Computed values

At the r2SCAN level, ordered Cs$_{0.5}$Rb$_{1.5}$ZnSn in Pm shows a calculated energy band gap of 0.70 eV. According to r2SCAN, Ca1 Ni1 O3 Pt3 S5 in Cm (remark: not the ground state) has a magnetic moment of 0.15 μ_B/atom.